{"compound": "BaCuAsF", "space_group": "P4/nmm", "method": "BLYP", "mean density of states in a window of roughly ±0.2 eV centred on EF [states/eV per atom]": 0.362}
{"compound": "SiCl2F3I", "space_group": "Cmce, #64", "system": "pressurized to 1 GPa", "method": "LDA", "calculated minimum direct band gap [eV]": 2.197}
{"compound": "GaBiAg2Se4", "space_group": "C2/m, #12", "method": "PET-OMat-S (machine-learned potential)", "softest optical mode frequency at q = 0 (negative if unstable) [1/cm]": 48.95}
{"compound": "AlGa7S8", "space_group": "P3m1, #156", "method": "vdW-DF2", "atomic volume [Å^3/atom]": 24.1}
{"compound": "BeHg2Te3", "space_group": "P-3m1, #164", "method": "PET-OMat-S (machine-learned potential)", "enthalpy of formation [eV atom⁻¹]": 0.06}
{"compound": "Nb3Si2", "space_group": "P4/mbm, #127", "method": "WC", "mean density of states in a window of roughly ±0.2 eV centred on EF [states/eV per atom]": 0.697}
{"compound": "CuCo3TiTa", "space_group": "R3m, #160", "system": "under uniaxial strain of +0.8% in the [0001] direction", "method": "MACE-MPA-0 (machine-learned potential)", "atomic volume [Å^3/atom]": 12.8}
{"compound": "HfLaNO2", "space_group": "Pmma, #51", "system": "pressurized to 5 GPa", "method": "PBEsol", "me* [m_e]": 0.50}
{"compound": "C4Br4S3", "space_group": "P-1, #2", "method": "HSE06+D3(BJ)", "remark": "without LO-TO splitting", "highest-frequency Γ mode without LO–TO splitting [1/cm]": 1464}
{"compound": "GaHgGd", "space_group": "P6_3/mmc, #194", "method": "r²SCAN", "mean density of states in a window of roughly ±0.2 eV centred on EF [states/eV per atom]": 0.364, "spin polarization ratio near the Fermi energy [%]": 2.05, "largest single-site spin moment (m_max) [μ_B]": 6.947}
{"compound": "Zn3BeSe4", "space_group": "I-42m, #121", "method": "r²SCAN", "C33 [GPa]": 99.90, "C44 [GPa]": 47.75, "Poisson's ratio (Voigt–Reuss–Hill average)": 0.281, "longitudinal wave velocity of the polycrystalline aggregate [km s⁻¹]": 4.786, "polycrystalline shear wave velocity [km s⁻¹]": 2.641, "Debye temperature ΘD from the average sound velocity [K]": 317.1}
{"compound": "Al5Ga3PAs7", "space_group": "Pm, #6", "system": "at the lattice parameters of In3Al5PAs7", "method": "HSE06", "calculated band gap [eV]": 1.53}